Simulation summary

gas-phase reaction Al(N(CH3)2)F2 → Al(N(CH3)2)F + F by a collision-limit estimate on CCSD(T)//PBE0-D3(BJ) with Lindemann falloff (remark: not checked against measurements) -> log10(k_max / s⁻¹) at 300 °C in 100 Pa N2, with k_max an upper bound on the rate constant -42.3
(0001) surface of wurtzite CoO bearing 5.7 bridging OH groups per square nanometre, representing cobalt native oxide, reaction Ru(tmm)(CO)3 → C7H5O3Ru* + H* (by C-H scission, and then H2O leaves to the gas; Ru(tmm)(CO)3 = tricarbonyl(trimethylenemethane)ruthenium) at a full inhibitor layer of acetic acid (bound by AcOH + OH* → C2H3O2* + H2O; 5.7 per nm²), less one molecule per cell,, 1.40 nm² cell, gas at 10 Pa by transition-state theory on r2SCAN+rVV10 (remark: not checked against measurements; from a constrained structure, not a true saddle; the highest top is that of the by-product's leaving; the true top may be higher; with estimated vibrations) -> base-10 logarithm of the Arrhenius A factor for reaction from the adsorbed precursor state in s⁻¹ at 250 °C 12.9, log10(k/s⁻¹) from the adsorbed state at 250 °C -5.7
the gas-phase dissociative electron attachment e⁻ + CH2FCl → CH2F⁻ + Cl by ωB97M-V//ωB97X-D3(BJ) (remark: not checked against measurements) -> thermodynamic energy threshold E_thr at 0 K 3.41 eV
the gas-phase dissociative electron attachment e⁻ + SOBr2 → SOBr⁻ + Br by PBE0-D3(BJ)//ωB97X-D3(BJ) (remark: not checked against measurements; a ground state's spin is unsure) -> thermodynamic energy threshold E_thr at 0 K -0.27 eV
4H-SiC [P63mc], vacancy of C, on the quasi-cubic site of C, net spin 1 μB at charge -1 and 0 μB at charge -2 by HISS (remark: one charge is never the lowest (negative U); this level is far from its measurements) -> configuration coordinate displacement ΔQ for the -1/-2 transition 2.87 amu^½ Å, largest single-atom relaxation between charge states -1 and -2 0.42 Å
polar orthorhombic Hf0.5Zr0.5O2 whose cation sites are 6.25% Y and 3.12% Ti, with 1.56% of the O sites vacant to compensate, stress-free, one quasi-random Zr15Hf14Y2TiO63 cell, lowest unconstrained path found for polarization reversal in 32 formula units by HSE06 on r2SCAN+rVV10 geometries -> computed VBM–CBM gap (at the transition state) 4.6 eV
the gas-phase reaction [IrCl(CO)2]2 → 2 IrCl(CO)2 by r2SCAN-D4//PBE0-D3(BJ) (remark: not checked against measurements) -> ΔH_298K of dissociation 205.2 kJ/mol
CoSi(310) slab [P2_13], outer planes as cut: Si/Co/Co/Si at depths of 0.0/0.1/0.2/0.3 Å by optB88-vdW//rev-vdW-DF2 (remark: not checked against measurements) -> specific surface energy 2.1 J m-2
amorphous In-Ga mixed oxide with a molar In-to-Ga ratio of 2:1, In atom (bonded to 6 O; 3.75 Å from the defect) at an O vacancy holding two H (charge 0; as two H on metals; the missing O was bonded to 3 In and 1 Ga; nearest metals Ga at 1.9 Å, In at 2.2 Å, In at 2.3 Å, In at 2.5 Å and In at 3.4 Å) by DFT-r2SCAN (remark: such values missed their lab check, which had only other elements; a learned potential made the glass) -> quadrupole coupling constant C_Q of ¹¹⁵In 127 MHz, electric field gradient asymmetry parameter 0.15
Al(C2H5)I2_ads → Al(C2H5)I_ads + I_ads on aluminum-terminated theta-phase CuAl2(001) by harmonic transition-state theory on optB88-vdW//rev-vdW-DF2 (remark: the same calculation in rev-vdW-DF2 missed its lab check on barriers) -> log₁₀ of the forward rate constant k_f (s⁻¹) at 200 °C 10.7, log₁₀ of the forward rate constant k_f (s⁻¹) at 300 °C 11.1, log₁₀ of the forward rate constant k_f (s⁻¹) at 400 °C 11.3, log10(k_rev/s⁻¹) at 300 °C, per site at unit coverages 11.8, log10 of the reaction probability per incident gas molecule at 300 °C 0.0
the reaction CH3CH2CHCH2* → CH3CH2CHCH* + H* on Si-terminated PtSi(011) (axes b < a < c) by RPBE//rev-vdW-DF2 -> E_TS − E_IS, with the adsorbed reactant as initial state 1.72 eV, transition-state level on the energy profile, with the gas-phase reactant as zero 0.74 eV
Si(110), with one H on each top Si atom, reaction Si-H* + SnCl4 → Si-SnCl3* + HCl, 1.25 nm² cell, gas at 10 Pa by transition-state theory on HSE06-D3(BJ)//r2SCAN+rVV10 (remark: r2SCAN+rVV10 missed its lab check on sticking probabilities; with estimated vibrations) -> log10(k/s⁻¹) from the adsorbed state at 250 °C -5.1
baddeleyite-type HfO2, phosphorus-on-oxygen substitution, on the O site with 3 Hf neighbours at a mean 2.08 Å, net spin 0 μB at charge +5 and 1 μB at charge +4, in a metastable form at charge +4 by DFT-HSE06 (remark: it has rearranged away from the named sites; one charge is never the lowest (negative U); such barriers missed their lab check, and real ones can be far lower) -> E_b,n (classical, CC diagram, q = +5 before capture) 1.00 eV, Marcus barrier for conduction-band electron capture by the +5 charge state 0.08 eV
amorphous Si3N4 with surface densities of 4.3 NH2 and 4.3 NH per nm², reaction Mo(CO)6 → MoC6O6(NH2)* (in which the surface's Si-N bond parts, with what it took from the surface in brackets) at a full inhibitor layer of CF3COOH (bound by CF3COOH + NH2* → C2O2F3* + NH3; 3.4 per nm²), 1.16 nm² cell, gas at 10 Pa by transition-state theory on optB88-vdW//r2SCAN+rVV10 (remark: not checked against measurements; its edge-sharing tetrahedra may be unusually reactive; one patch of a glass that a learned potential made; the slab has a lower form; with estimated vibrations) -> lg(r_net / s⁻¹) per site, competing pathways excluded, T = 150 °C -19.7, lg(r_net / s⁻¹) per site, competing pathways excluded, T = 250 °C -16.0, lg(r_net / s⁻¹) per site, competing pathways excluded, T = 350 °C -13.5
O vacancy near the amorphous-Al2O3/bixbyite-In2O3(001) interface, 2.4 Å into the bixbyite In2O3 from interface 1, total charge +1, reaction: H in the O vacancy → the vacancy + H on a nearby anion by r2SCAN + harmonic transition-state theory (remark: one path at one site in one model; the products have a lower arrangement; only H's modes are counted; no tunnelling; not checked against measurements) -> deuterium kinetic isotope effect (k_H/k_D) for the backward reaction at 125 °C 4.6, deuterium kinetic isotope effect (k_H/k_D) for the backward reaction at 400 °C 2.5
HF-induced scission of the Si–O linkage of Si(OH)3-OH in the aqueous phase, 3 further explicit waters, etchant at 1 mol/L, an alternative to the lowest path found, associative path by ωB97M-V/SMD//B3LYP-D4 (remark: this method missed its lab check) -> maximum Gibbs energy rise from the reactants or any minimum to a later transition state at 25 °C 65.9 kJ/mol
bixbyite In2O3 [Ia-3], interstitial platinum by G0W0@r2SCAN + r2SCAN relaxation energies (remark: a lower state may be missing; spin-orbit coupling matters here, and is left out; less sure for a partly filled d or f shell; an unsure finite-size correction; a charge may not be stable; the host's gap may be too narrow; not converged with the cell's size; not checked against measurements) -> (3+/2+) triple donor level above the valence band 1.23 eV
monoclinic (P21/c) ZrO2 with Yb on 18.8% of the cation sites and compensating vacancies on 4.69% of the O sites, stress-free, one quasi-random Zr26Yb6O61 cell by DFT-HSE06 (remark: not checked against measurements; the monoclinic phase is strongly distorted) -> mean high-frequency relative permittivity 4.31
monoclinic (P21/c) ZrO2 with N on 3.12% of the anion sites and H on 3.12% of the anion sites, stress-free, Zr32O60N2H2 cell by r2SCAN+rVV10 (remark: not checked against measurements) -> smallest pseudocubic lattice constant 5.145 Å, intermediate pseudocubic lattice constant 5.217 Å, long-axis lattice parameter of the pseudocubic cell 5.310 Å
non-crystalline InGaZnO4, In atom (neighbours O at 2.07, 2.08, 2.15, 2.17 and 2.18 Å; nearest metal In at 3.19 Å; 4.97 Å from the defect) at an O vacancy (charge +1; the missing O was bonded to 2 In, 1 Ga and 1 Zn; nearest metals In at 2.1 Å, In at 2.2 Å, Ga at 2.4 Å, Zn at 2.5 Å and In at 3.2 Å) by HSE06 on r2SCAN geometries (remark: a learned potential made the glass; this form is never the stable one in HSE06) -> s-channel spin population in the atom's projector augmented-wave sphere 0.002 electrons, p-projected spin density integrated over the atomic PAW sphere 0.000 electrons, net spin of d character in the atom's projector augmented-wave sphere 0.001 electrons
pristine TiN (100) facet, In atom (bonded to 3 C, and to N of the surface) of intact adsorbed InMe3, coverage 0.86 per nm² by RPBE ΔSCF on r2SCAN+rVV10 geometries (remark: its lab check passed, but had no case like this; its calibration, in a metal, may not carry over; the hole is probably overscreened in this small cell) -> Fermi-referenced In 3d5/2 XPS binding energy calibrated to a single measured peak 444.91 eV
Si–N bond cleavage in the silicon oxynitride cluster model Si(OSiH3)2(NH2)-NHSiH3 by HF2⁻ in aqueous solution, 3 further explicit waters, etchant at 1 mol/L, associative path by PBE0-D3(BJ)/SMD//B3LYP-D4 (remark: this method missed its lab check; probably overstates the barrier, as another protonated group would leave first; ωB97M-V's Si-N barriers are far below those from measured etch rates) -> maximum Gibbs energy rise from the reactants or any minimum to a later transition state at 25 °C 46.6 kJ/mol, per-bond log10 TST rate (rate in s⁻¹) for 1 M etchant at T = 25 °C 4.6
hexagonal La2O3 [P-3m1], silver-on-lanthanum substitution by G0W0@r2SCAN + r2SCAN relaxation energies (remark: less sure for a partly filled d or f shell; r2SCAN misplaces the host's 4f levels; the host's gap may be too narrow; not converged with the cell's size; not checked against measurements) -> (0/2-) transition level above the valence band 1.56 eV
amorphous SiO2 surface with an OH density of 4.1 nm⁻², reaction O-H* + AlMe2(OiPr) → O-AlMe(OiPr)* + CH4 (AlMe2(OiPr) = isopropoxodimethylaluminium) at a full inhibitor layer of acetic acid (bound by AcOH + OH* → C2H3O2* + H2O; 3.4 per nm²), 1.45 nm² cell, gas at 10 Pa by transition-state theory on rev-vdW-DF2//r2SCAN+rVV10 (remark: not checked against measurements; an unconfirmed saddle; one patch of a glass that a learned potential made; the slab has a lower form; with estimated vibrations) -> log10(k/s⁻¹) from the adsorbed state at 250 °C 3.6
coherently strained Co on Pd(111) by r2SCAN+rVV10 -> equibiaxial mismatch strain ε_xx = ε_yy relative to the film's own hcp (0001) (tensile > 0) 11.6 %
pair of neutral Ca and Pt atoms in vacuum, lowest electronic state found, spin-unrestricted by scalar-relativistic r2SCAN -> total spin squared ⟨S²⟩ at an interatomic distance of 0.7 Å 0.00, total spin squared ⟨S²⟩ at an interatomic distance of 0.8 Å 0.00, total spin squared ⟨S²⟩ at an interatomic distance of 0.9 Å 0.00, total spin squared ⟨S²⟩ at an interatomic distance of 1 Å 0.00, total spin squared ⟨S²⟩ at an interatomic distance of 1.1 Å 0.00, total spin squared ⟨S²⟩ at an interatomic distance of 1.2 Å 0.00
initially bare m-ZrO2(-111) after adsorption of 1.5 HBr/nm², 1.33 nm² cell by HSE06//r2SCAN+rVV10 -> ΔV_vac relative to the unmodified surface, referenced to the bulk-like potential in the slab interior 0.31 eV
Al-substituted 3C-SiC (F-43m) at a doping level of 1.5×10²¹ atoms/cm³ (3.12% of C lattice positions), periodic array of neutral dopants, at the undoped r2SCAN lattice, no spin-orbit coupling by TASK on r2SCAN geometries (remark: not checked against measurements) -> doping-induced shift of the lowest level of the split conduction band edge (minority spin) -0.098 eV, spectral weight of the lowest component of the split conduction band minimum in the minority-spin channel 29 %, doping-induced energy shift of the second-lowest CBM sublevel, minority spin 0.100 eV, CBM spectral weight in the second lowest of its split levels (minority spin) 66 %
bare Ru(0001), reaction HfCp(NMe2)3 → C11H22HfN3* + H* (by C-H scission; HfCp(NMe2)3 = (cyclopentadienyl)tris(dimethylamido)hafnium) at a full inhibitor layer of ethanol (bound by EtOH → C2H5O* + ½ H2; 5.7 per nm²), 1.57 nm² cell by r2SCAN+rVV10 (remark: an unconfirmed saddle; the inhibitors move aside, over an unknown barrier) -> reacting C···H separation at the transition state 1.87 Å, reacting H···Ru separation at the transition state 1.75 Å, reacting C···Ru separation at the transition state 2.68 Å
gaseous N2H2, name: diazene by r2SCAN-D4//ωB97X-D3(BJ) -> adiabatic ionization energy 9.32 eV
Ir [Fm-3m], freestanding 1.78-nm-thick (111)-oriented thin film, 8 atomic layers, 300 K, current along [10-1] by RPBE on rescaled r2SCAN geometries (remark: not checked against measurements) -> ballistic conductance per unit width at E − E_F = -0.2 eV 42.2 G₀/nm, ballistic conductance per unit width at E − E_F = -0.1 eV 40.7 G₀/nm, ballistic conductance per unit width at E − E_F = +0.1 eV 38.2 G₀/nm, ballistic conductance per unit width at E − E_F = +0.2 eV 37.8 G₀/nm
gaseous SOCl2⁺, doublet, cation of: thionyl chloride by ωB97X-D3(BJ) -> Hirshfeld charge q(S) 0.58 e, Hirshfeld charge q(O) -0.07 e, Hirshfeld atomic charge of each Cl 0.25 e, Hirshfeld spin population on the S atom 0.34, Hirshfeld spin population on the O atom 0.32, Hirshfeld spin density on each chlorine atom 0.17